DFT results

* Ta2ZnCl6 (C2/m): HSE06+D3(BJ) calculated band gap 0.00 eV
* NbCr4Ga (F-43m), neutral Cr-on-Ga antisite, 24-atom cell, from the pure elements: hybrid DFT (HSE06) (remark: doubtful: it includes the strain energy of another functional's geometry) formation energy 1.31 eV
* ScNi4Ga (F-43m), neutral Ga vacancy, 24-atom cell, from the pure elements: SCAN (remark: doubtful: it includes the strain energy of another functional's geometry) formation energy 2.18 eV
* Ba5Ga5Si (P-6m2, No. 187), neutral Va_Ga (4-fold site), 33-atom cell, μ_i = μ_i(pure element): PET-MAD-S 1.6 (machine-learned potential) formation energy 1.44 eV
* AgAl3 (Pmmn): WC DOS near E_F (about ±0.2 eV) 0.298 states/eV per atom
* MoRh3Zn2 (P4/mmm, No. 123): hybrid DFT (HSE06) (remark: doubtful: it includes the strain energy of another functional's geometry) formation energy -0.43 eV atom⁻¹
* VNbCSn (P-6m2, No. 187): r²SCAN+D3(BJ)-ATM volume per atom 14.5 Å³ per atom
* Ti5Mo2C7 (R-3m, No. 166), Si_C (site 4 of 4), 14.3% Si doping: DFT (PBEsol) DOS near E_F (about ±0.4 eV) 0.415 states/eV per atom